Task: estimate the r²SCAN result for Nb₆Ti₂Zr [C2/m].
Answer: computed bandgap energy 0.00 eV

Q: What does HISS give for AgPd₄Ca₅ [P4/mmm]?
A: The computed bandgap energy is 0.00 eV.

Task: estimate the HSE result for the (001) surface of TlTaSe3 [Pnma] (14.7 Å film).
Answer: computed bandgap energy 0.93 eV

As measured, bulk YS (Fm-3m) has a band gap of 0 eV (a metal, no gap).
Q: What does HSE give for the (001) surface of rock-salt YS [Fm-3m] (8.2 Å film)?
A: The computed bandgap energy is 0.00 eV.

Task: estimate the rVV10 result for a sheet of Hf2Zr2TiSe10 [Cm] (2 layers).
Answer: computed bandgap energy 0.16 eV

Task: estimate the r2SCAN+rVV10 result for Sn₃Mg₆Sr₂ [P-62m].
Answer: computed bandgap energy 0.00 eV

Task: estimate the HSE06+D3 result for InGaTe2 [P-3m1].
Answer: computed bandgap energy 0.97 eV

Q: What does r2SCAN+SOC give for MoPt5 [P-62m]?
A: The computed bandgap energy is 0.00 eV.

Task: estimate the HSE result for SnIn₃Al₄Cu₄Sc₄ [Immm].
Answer: computed bandgap energy 0.00 eV

Task: estimate the HSE12+SOC result for the (010) surface plane of ZnLiNaSe₂ [C2/m] (6.1 Å thick film).
Answer: computed bandgap energy 2.33 eV

Q: What does HSE give for BaO₆Cl₂ [Fdd2]?
A: The computed bandgap energy is 7.28 eV.

Task: estimate the HSEsol+SOC result for the (101) surface plane of RhIrTi₄ [P4/mmm] (11.6 Å thick film).
Answer: computed bandgap energy 0.00 eV

Task: estimate the GGA-PBEsol result for the (101) surface plane of Sn₂Cu₄Sr [I4/mcm] (8.4 Å thick film).
Answer: computed bandgap energy 0.00 eV

Task: estimate the optB86b-vdW result for Rh₂Ti [Pnma].
Answer: computed bandgap energy 0.00 eV

Q: What does r²SCAN give for NaTaBr6 [C2/m]?
A: The computed bandgap energy is 2.24 eV.

Task: estimate the evGW@r2SCAN result for Tl2MnBr6 [Fm-3m].
Answer: computed bandgap energy 2.28 eV

Q: What does r2SCAN+D3(BJ)-ATM give for Sr2Pt2Pd2P3 [I-4m2]?
A: The computed bandgap energy is 0.00 eV.

Task: estimate the GGA-PBEsol result for the (001) surface plane of ScSbO₄ [P2₁/c] (7.9 Å thick film).
Answer: computed bandgap energy 2.02 eV

Q: What does r²SCAN give for the (001) surface of K2TeBr4I2 [C2/m] (6.4 Å film)?
A: The computed bandgap energy is 2.28 eV.

Q: What does HSE give for the (010) surface of TiMo [Pmmn] (4.7 Å film)?
A: The computed bandgap energy is 0.00 eV.

Q: What does HSE give for Cd₃Mg₂S₃Se₂ [Imm2]?
A: The computed bandgap energy is 2.33 eV.

Q: What does HSE give for InB₂NSb₂ [Cm]?
A: The computed bandgap energy is 0.00 eV.

Q: What does HSE give for SnCd₃S₂Te₂ [Pmm2]?
A: The computed bandgap energy is 0.00 eV.

Task: estimate the optB86b-vdW result for the (100) surface plane of Mg₅STe₄ [I-4m2] (4.5 Å thick film) (remark: doubtful: the cells may differ in a second way, such as a distortion that only some of them made, so their differences needn't come from the stated change).
Answer: computed bandgap energy 2.29 eV